When AlMo(BO3)2 (R32, no. 155) is calculated with r²SCAN+U, the mass per unit volume is 4.42 g cm⁻³ and the energy above the convex hull of competing phases is 17 meV/atom. When Ru2VO7 (P21/c) is calculated with r²SCAN+rVV10, the mass per unit volume is 5.89 g cm⁻³, the energy above the convex hull of competing phases is 10 meV/atom, the atomisation energy per atom is 5.44 eV per atom and the total DOS at the Fermi energy is 0.15 per eV per atom. When CuMgAlTe3 (P2_1/c, no. 14) is calculated with r²SCAN+rVV10, the mass per unit volume is 5.05 g cm⁻³, the energy above the convex hull of competing phases is 81 meV/atom and the atomisation energy per atom is 3.39 eV per atom. We ran r2SCAN meta-GGA on KCu2Cl4F (P-1, no. 2) and found that its mass per unit volume is 2.87 g cm⁻³, its energy above the convex hull of competing phases is 13 meV/atom and its atomisation energy per atom is 3.18 eV per atom. We ran r2SCAN meta-GGA on BaMgS2 (Pnma, no. 62) and found that its mass per unit volume is 3.73 g cm⁻³, its energy above the convex hull of competing phases is 27 meV/atom and its atomisation energy per atom is 4.44 eV per atom. We ran r2SCAN meta-GGA on ZrSnGe2 (Cmcm, no. 63) and found that its mass per unit volume is 7.19 g cm⁻³, its energy above the convex hull of competing phases is 72 meV/atom, its atomisation energy per atom is 4.57 eV per atom and its total DOS at the Fermi energy is 0.31 per eV per atom. We ran r2SCAN meta-GGA on Fe4Co3Al14 (P4/mnc, no. 128) and found that its mass per unit volume is 4.50 g cm⁻³, its atomisation energy per atom is 4.24 eV per atom and its total DOS at the Fermi energy is 0.311 per eV per atom. We ran r²SCAN+rVV10 on HfFeAs2 (P4/nmm, no. 129) and found that its mass per unit volume is 9.73 g cm⁻³, its atomisation energy per atom is 5.03 eV per atom and its total DOS at the Fermi energy is 0.421 per eV per atom.